Simulation summary

According to PBEsol, AgLiIn2Te4 (space group P1, triclinic) has an energy relative to the I-4 order of 32.48 meV/atom.

According to r2SCAN+D3(BJ), ZrSn2S6 (space group P-31m, trigonal) (67% unlike-species pairs, P-31m ordering) has a volume of 23.3 Å³/atom.